DFT results

Crystal  Symmetry  Case  Theory  Remark  Result
orthorhombic HfTi7C2N2  Pmm2, No. 25  F replacing N (next to 2 Hf and 4 Ti), 1 out of 6  r2SCAN meta-GGA  -  substitutional energy 0.77 eV
YHfGe  P4/nmm  neutral Y vacancy, 24-atom cell, from the pure elements  r2SCAN meta-GGA  -  E_form 3.75 eV
Ba3Cu2Fe2O5Se2  I4/mmm  neutral Se vacancy, 28-atom cell  DFT (PBEsol)  not the ground state  density of states within about 0.4 eV of the Fermi energy 0.427 states/eV per atom; spin polarization near EF -22.91 %; M_tot per cell 15.72 μ_B; largest single-site spin moment (m_max) 3.210 μ_B
Rb2NaRhBr6  -  thin film exposing the (10-10) face, film thickness ~13 Å, plane indexed on the ordered lattice, Tl replacing the outermost Rb atoms  DFT (PBEsol)  -  ionization potential (IP) 5.81 eV
rhombohedral SrMnF6(11-20)  R-3m, No. 166  thickness t = 7.1 Å  HSE06 hybrid DFT  -  ionization potential (IP) 10.86 eV
SrMgIrGe2  I-4m2  neutral Ge interstitial, 25-atom cell  r2SCAN meta-GGA  -  maximum host-atom displacement 1.204 Å
monoclinic strontium selenite(001)  P2_1/m, No. 11  thickness t = 12.5 Å  WC  doubtful: it includes the strain energy of another functional's geometry  surface energy per unit area 0.35 J/m2
tetragonal V2MoCr(110)  P4/mmm, No. 123  thickness t = 8.4 Å  BEEF-vdW  doubtful: it includes the strain energy of another functional's geometry  surface energy per unit area 2.79 J/m2
monoclinic TaW2S4Se2  Cm, No. 8  2D slab, layer count 1  rVV10  doubtful  work function 5.43 eV
trigonal Fe6Co5Pd  P-3m1, No. 164  Au replacing Co (site 3 of 3), 1 out of 15  DFT (PBEsol)  -  density of states within about 0.4 eV of the Fermi energy 0.926 states/eV per atom; spin polarization near EF -67.13 %; M_tot per cell 75.54 μ_B; largest single-site spin moment (m_max) 2.808 μ_B
Sc6SiAs2Se3  C2/m  neutral Se vacancy (site 2 of 2), 36-atom cell, from the pure elements  r2SCAN meta-GGA  -  E_form 4.41 eV
tetragonal TiWMo2Si8  P4/mmm, No. 123  neutral vacancy on the W sublattice, 48-atom host supercell  HSE06 hybrid DFT  -  density of states within about 0.4 eV of the Fermi energy 0.200 states/eV per atom
orthorhombic MgLaCd  Cmcm, No. 63  -  PET-OMat-S (machine-learned potential)  -  ΔHf -0.22 eV atom⁻¹
hexagonal Pd3Cu(0001)  P6_3/mmc, No. 194  thickness t = 8.9 Å  r2SCAN+SOC  -  work function 5.08 eV
cubic MgZrPdAg(110)  F-43m, No. 216  thickness t = 13.9 Å  DFT-LDA  doubtful: it includes the strain energy of another functional's geometry  surface energy per unit area 1.50 J/m2
monoclinic AgAuS2(010)  C2/m, No. 12  thickness t = 7.2 Å  MVS  -  work function 4.35 eV
orthorhombic ZrPdSn(010)  Pnma, No. 62  thickness t = 9.0 Å  r2SCAN meta-GGA  doubtful: it includes the strain energy of another functional's geometry  surface energy per unit area 1.48 J/m2
triclinic In4Al5Ga3P6As6  P1, No. 1  -  PET-OMAD-S+D3(BJ) (machine-learned potential)  -  compression modulus 73 GPa
monoclinic MoPAs(110)  C2/m, No. 12  thickness t = 8.9 Å  r2SCAN meta-GGA  -  surface energy per unit area 1.30 J/m2
tetragonal Hf5NbRh4(110)  P4/mmm, No. 123  thickness t = 7.0 Å  MACE-MPA-0 (machine-learned potential)  -  surface energy per unit area 1.59 J/m2
CrB-type niobium monoboride  -  Ga replacing B, 1 out of 14  PET-OMat-S (machine-learned potential)  -  substitutional energy 2.49 eV
WSi2C3  I-4m2  (100) surface, 4.7 Å film  HSE06 hybrid DFT  -  electron affinity (EA) 5.00 eV
Ag2Cu5  R-3m  (11-20) surface, 5.3 Å film  r2SCAN+D3(BJ)-ATM  -  work function 4.28 eV
TaCuZn2  -  (110) film, about 8 Å thick  HSE06 hybrid DFT  -  density of states within about 0.2 eV of the Fermi energy 0.275 states/eV per atom
TiCo  Pnma  (100) surface, 13.0 Å film  r2SCAN+rVV10  -  work function 3.47 eV
cubic Cs2GeBr6  Fm-3m, No. 225  -  r2SCAN+SOC  -  CBM effective mass 0.52 mₑ
orthorhombic Cu5PdAu6In4  Fmmm, No. 69  -  PET-OMAD-S (machine-learned potential)  -  compression modulus 125 GPa
trigonal Y2CuAl3(11-20)  P3m1, No. 156  thickness t = 6.6 Å  r2SCAN meta-GGA  -  work function 3.91 eV
triclinic Cr3AgO8  P-1, No. 2  Mo replacing Cr (6-fold site), 1 out of 9  mBEEF  -  calculated largest spacing between adjacent energy levels near the Fermi level 0.445 eV; calculated HOMO-LUMO gap 0.272 eV
monoclinic Au8CuGe2  C2/m, No. 12  -  PET-OMat-S (machine-learned potential)  -  lowest optical-branch frequency at the BZ center (negative for an imaginary mode) 20.22 cm⁻¹
Ti7Bi  I4/mmm  Nb substituting for Ti (next to 4 Bi and 8 Ti), 1 in 28  DFT (PBEsol)  doubtful: it relaxed to a cell whose proportions differ from the given one's by over 8%  substitutional energy 0.54 eV
Y4Ga2N  I4/mmm  (001) surface, 22.3 Å film  DFT-LDA  doubtful: it includes the strain energy of another functional's geometry  surface energy per unit area 0.82 J/m2